Simulation summary

According to G0W0 from r²SCAN (with r²SCAN's spin-orbit coupling added), Pb6WO6(BO3)2 (Cmcm) has a calculated spin-orbit-corrected G0W0 minimum direct gap of 3.74 eV and a calculated energy difference between the lowest direct and fundamental quasiparticle gaps (G₀W₀ including spin–orbit coupling) of 0.04 eV. At the G0W0 from r²SCAN (with r²SCAN's spin-orbit coupling added) level, trigonal MgBi4Te7 (P-3m1) shows a calculated spin-orbit-corrected G0W0 minimum direct gap of 0.32 eV and a calculated energy difference between the lowest direct and fundamental quasiparticle gaps (G₀W₀ including spin–orbit coupling) of 0.00 eV. At the G0W0 from r²SCAN (with r²SCAN's spin-orbit coupling added) level, tetragonal Ga2GeSe (P-4m2) shows a calculated spin-orbit-corrected G0W0 minimum direct gap of 0.89 eV and a calculated energy difference between the lowest direct and fundamental quasiparticle gaps (G₀W₀ including spin–orbit coupling) of 0.00 eV. At the G0W0 from r²SCAN (with r²SCAN's spin-orbit coupling added) level, tetragonal Sb2OS2 (P4/nmm) shows a calculated spin-orbit-corrected G0W0 minimum direct gap of 0.17 eV and a calculated energy difference between the lowest direct and fundamental quasiparticle gaps (G₀W₀ including spin–orbit coupling) of 0.00 eV. At the G0W0 from r²SCAN (with r²SCAN's spin-orbit coupling added) level, tetragonal AlMg2AgTe4 (I-4) shows a calculated spin-orbit-corrected G0W0 minimum direct gap of 2.84 eV and a calculated energy difference between the lowest direct and fundamental quasiparticle gaps (G₀W₀ including spin–orbit coupling) of 0.00 eV. According to G0W0 from r²SCAN (with r²SCAN's spin-orbit coupling added), Na2ZnPtO4 (P2/c) has a calculated spin-orbit-corrected G0W0 minimum direct gap of 3.97 eV and a calculated energy difference between the lowest direct and fundamental quasiparticle gaps (G₀W₀ including spin–orbit coupling) of 0.02 eV. At the G0W0 from r²SCAN (with r²SCAN's spin-orbit coupling added) level, hexagonal SrNaAs (P-62m) shows a calculated spin-orbit-corrected G0W0 minimum direct gap of 1.90 eV and a calculated energy difference between the lowest direct and fundamental quasiparticle gaps (G₀W₀ including spin–orbit coupling) of 0.00 eV. At the G0W0 from r²SCAN (with r²SCAN's spin-orbit coupling added) level, layered hexagonal MoMgN2 shows a calculated spin-orbit-corrected G0W0 minimum direct gap of 2.19 eV and a calculated energy difference between the lowest direct and fundamental quasiparticle gaps (G₀W₀ including spin–orbit coupling) of 0.88 eV. According to G0W0 from r²SCAN (with r²SCAN's spin-orbit coupling added), Sc2Ge2O7 (Fd-3m) has a calculated spin-orbit-corrected G0W0 minimum direct gap of 6.54 eV and a calculated energy difference between the lowest direct and fundamental quasiparticle gaps (G₀W₀ including spin–orbit coupling) of 0.10 eV. According to G0W0 from r²SCAN (with r²SCAN's spin-orbit coupling added), Sr3Ta2O8 (I41/a) has a calculated spin-orbit-corrected G0W0 minimum direct gap of 6.41 eV and a calculated energy difference between the lowest direct and fundamental quasiparticle gaps (G₀W₀ including spin–orbit coupling) of 0.00 eV. According to G0W0 from r²SCAN (with r²SCAN's spin-orbit coupling added), trigonal HfCdN2 (P3m1) has a calculated spin-orbit-corrected G0W0 minimum direct gap of 2.02 eV and a calculated energy difference between the lowest direct and fundamental quasiparticle gaps (G₀W₀ including spin–orbit coupling) of 0.00 eV. According to G0W0 from r²SCAN (with r²SCAN's spin-orbit coupling added), orthorhombic Al2MgGeN4 (Pmn2_1) has a calculated spin-orbit-corrected G0W0 minimum direct gap of 5.48 eV and a calculated energy difference between the lowest direct and fundamental quasiparticle gaps (G₀W₀ including spin–orbit coupling) of 0.00 eV. At the G0W0 from r²SCAN level, rhombohedral MgCN2 (R-3m) shows a calculated spin-orbit-corrected G0W0 minimum direct gap of 7.19 eV and a calculated energy difference between the lowest direct and fundamental quasiparticle gaps (G₀W₀ including spin–orbit coupling) of 0.43 eV. According to G0W0 from r²SCAN (with r²SCAN's spin-orbit coupling added), rhombohedral InScSe2 (R-3m) has a calculated spin-orbit-corrected G0W0 minimum direct gap of 1.78 eV and a calculated energy difference between the lowest direct and fundamental quasiparticle gaps (G₀W₀ including spin–orbit coupling) of 0.88 eV. According to G0W0 from r²SCAN (with r²SCAN's spin-orbit coupling added), tetragonal Bi2OS2 (P4/nmm) has a calculated spin-orbit-corrected G0W0 minimum direct gap of 0.74 eV and a calculated energy difference between the lowest direct and fundamental quasiparticle gaps (G₀W₀ including spin–orbit coupling) of 0.00 eV. At the G0W0 from r²SCAN (with r²SCAN's spin-orbit coupling added) level, defect chalcopyrite Al2ZnTe4 shows a calculated spin-orbit-corrected G0W0 minimum direct gap of 2.74 eV and a calculated energy difference between the lowest direct and fundamental quasiparticle gaps (G₀W₀ including spin–orbit coupling) of 0.00 eV. At the G0W0 from r²SCAN (with r²SCAN's spin-orbit coupling added) level, trigonal Ga3Pb3SbSi2O14 (P321) shows a calculated spin-orbit-corrected G0W0 minimum direct gap of 4.94 eV and a calculated energy difference between the lowest direct and fundamental quasiparticle gaps (G₀W₀ including spin–orbit coupling) of 0.23 eV. At the G0W0 from r²SCAN (with r²SCAN's spin-orbit coupling added) level, orthorhombic ZrSrSe3 (Pnma) shows a calculated spin-orbit-corrected G0W0 minimum direct gap of 1.13 eV and a calculated energy difference between the lowest direct and fundamental quasiparticle gaps (G₀W₀ including spin–orbit coupling) of 0.00 eV. At the G0W0 from r²SCAN level, Sc2Si2O7 (P21/c) shows a calculated spin-orbit-corrected G0W0 minimum direct gap of 8.26 eV and a calculated energy difference between the lowest direct and fundamental quasiparticle gaps (G₀W₀ including spin–orbit coupling) of 0.21 eV. At the G0W0 from r²SCAN (with r²SCAN's spin-orbit coupling added) level, orthorhombic Ga2InN3 (Cmc2_1) shows a calculated spin-orbit-corrected G0W0 minimum direct gap of 2.28 eV and a calculated energy difference between the lowest direct and fundamental quasiparticle gaps (G₀W₀ including spin–orbit coupling) of 0.00 eV. At the G0W0 from r²SCAN (with r²SCAN's spin-orbit coupling added) level, Li2MgGeS4 (I-4) shows a calculated spin-orbit-corrected G0W0 minimum direct gap of 5.11 eV and a calculated energy difference between the lowest direct and fundamental quasiparticle gaps (G₀W₀ including spin–orbit coupling) of 0.12 eV. At the G0W0 from r²SCAN (with r²SCAN's spin-orbit coupling added) level, chalcopyrite SnBeAs2 shows a calculated spin-orbit-corrected G0W0 minimum direct gap of 1.61 eV and a calculated energy difference between the lowest direct and fundamental quasiparticle gaps (G₀W₀ including spin–orbit coupling) of 0.21 eV. According to G0W0 from r²SCAN (with r²SCAN's spin-orbit coupling added), Lu2SiI2 (R-3m) has a calculated spin-orbit-corrected G0W0 minimum direct gap of 1.08 eV and a calculated energy difference between the lowest direct and fundamental quasiparticle gaps (G₀W₀ including spin–orbit coupling) of 0.49 eV. According to G0W0 from r²SCAN (with r²SCAN's spin-orbit coupling added), orthorhombic Sn2CaO5 (Cmcm) has a calculated spin-orbit-corrected G0W0 minimum direct gap of 3.90 eV and a calculated energy difference between the lowest direct and fundamental quasiparticle gaps (G₀W₀ including spin–orbit coupling) of 0.06 eV. According to G0W0 from r²SCAN, tetragonal Mg2CaF6 (P4_2/mnm) has a calculated spin-orbit-corrected G0W0 minimum direct gap of 11.99 eV and a calculated energy difference between the lowest direct and fundamental quasiparticle gaps (G₀W₀ including spin–orbit coupling) of 0.00 eV. According to G0W0 from r²SCAN (with r²SCAN's spin-orbit coupling added), tetragonal In2CdSe4 (I-42m) has a calculated spin-orbit-corrected G0W0 minimum direct gap of 1.82 eV and a calculated energy difference between the lowest direct and fundamental quasiparticle gaps (G₀W₀ including spin–orbit coupling) of 0.00 eV. According to G0W0 from r²SCAN (with r²SCAN's spin-orbit coupling added), Ba5Bi2O2 (Ima2) has a calculated spin-orbit-corrected G0W0 minimum direct gap of 1.39 eV and a calculated energy difference between the lowest direct and fundamental quasiparticle gaps (G₀W₀ including spin–orbit coupling) of 0.08 eV. At the G0W0 from r²SCAN (with r²SCAN's spin-orbit coupling added) level, zinc-blende BePo shows a calculated spin-orbit-corrected G0W0 minimum direct gap of 2.09 eV and a calculated energy difference between the lowest direct and fundamental quasiparticle gaps (G₀W₀ including spin–orbit coupling) of 0.20 eV. At the G0W0 from r²SCAN (with r²SCAN's spin-orbit coupling added) level, monoclinic Re2Hg5O10 (P2_1/c) shows a calculated spin-orbit-corrected G0W0 minimum direct gap of 3.15 eV and a calculated energy difference between the lowest direct and fundamental quasiparticle gaps (G₀W₀ including spin–orbit coupling) of 0.25 eV. According to G0W0 from r²SCAN (with r²SCAN's spin-orbit coupling added), SrPbTi2O6 (Amm2) has a calculated spin-orbit-corrected G0W0 minimum direct gap of 3.49 eV and a calculated energy difference between the lowest direct and fundamental quasiparticle gaps (G₀W₀ including spin–orbit coupling) of 0.00 eV. According to G0W0 from r²SCAN (with r²SCAN's spin-orbit coupling added), tetragonal Bi2OTe2 (P4/nmm) has a calculated spin-orbit-corrected G0W0 minimum direct gap of 0.65 eV and a calculated energy difference between the lowest direct and fundamental quasiparticle gaps (G₀W₀ including spin–orbit coupling) of 0.12 eV. According to G0W0 from r²SCAN (with r²SCAN's spin-orbit coupling added), tetragonal TlS (I4/mcm) has a calculated spin-orbit-corrected G0W0 minimum direct gap of 1.58 eV and a calculated energy difference between the lowest direct and fundamental quasiparticle gaps (G₀W₀ including spin–orbit coupling) of 0.25 eV.